At the r2SCAN level, the GaCaLiF6(11-20) surface in P312 (10.2-Å-thick slab) shows an ionisation energy of 8.85 eV.
At the TASK level, a two-dimensional structure of Bi2BaO4 in C2/m (1L) shows an ionisation energy of 4.72 eV.